Calculations on Na1 O7 V3 [#5] with r2SCAN yield a cell volume per atom of 12.5 A^3/atom.
With r2SCAN, we obtain for Bi1 O6 Sb1 Sr2 [#148] a theoretical E_gap of 2.76 eV.
Calculations on a (100)-oriented Pt2 Y5 surface [#15] with r2SCAN yield a surface energy σ of 1.12 J m-2.
Calculations on Te4 V3 [#12] with r2SCAN yield a theoretical density of 6.42 g/cm3, an energy above the convex hull of competing phases of 0 meV atom⁻¹, an E_coh per atom of 3.89 eV atom⁻¹ and a density of states at the Fermi level of 0.60 per eV per atom.